Simulation summary

formula, space group, method, Debye temperature from elastic constants [K]
Ca₂WO₅, C2, PBEsol, 345.9
MgInSiN₃, Cc, PET-MAD-S 1.6 (machine-learned potential), 619.3
Ni8Zr5Ti3, I4/mmm, EAM (force field), 350.7
Pb₃CdS₂Se₂, R-3m, PBEsol, 199.4
Ti3MoCo2Si3, Amm2, PBEsol, 584.4
Cs₃TlGa₂O₆, C2/m, HSE06, 267.8
Nb₂Co₂SiGe, P-4m2, MACE-MPA-0 (machine-learned potential), 449.3
Ca2CuF8, C2/m, PBEsol, 334.2
K₃LaF₆, C2/m, PBEsol, 234.9
CaAsP, Pm, MACE-MPA-0 (machine-learned potential), 306.3
HfPt₂Cu, I4/mmm, PBEsol, 302.8
Ni₆CuAgAl₄, I4/mmm, HSE06, 429.6